Simulation summary

According to PBEsol, Sc<sub>3</sub>FeO (No. 221) has an atomic volume of 15.7 Å^3/atom.
At the r2SCAN level, CaSnSe2 (R-3m) shows an atomic volume of 27.2 Å^3/atom.
According to r2SCAN, chalcopyrite CdSnAs<sub>2</sub> (No. 122) (under biaxial strain of +1.6% in the (110) plane) has an atomic volume of 29.0 Å^3/atom.
At the LDA level, SnZnS<sub>2</sub> (No. 160) shows an atomic volume of 22.7 Å^3/atom.
According to PET-MAD-S 1.6 (machine-learned potential), NaLuPo2 (R-3m) (+1.6% uniaxial strain along [11-20]) has an atomic volume of 32.6 Å^3/atom.
At the r2SCAN level, ScIr<sub>2</sub>In (No. 123) shows an atomic volume of 16.5 Å^3/atom.
According to HSE06, SnPbCd<sub>2</sub>SeTe<sub>3</sub> (No. 6) has an atomic volume of 34.4 Å^3/atom.
According to PET-OMat-S (machine-learned potential), Ba3Sr3P3ICl2 (Cm) (-3.6% biaxial strain in the (001) plane) has an atomic volume of 33.7 Å^3/atom.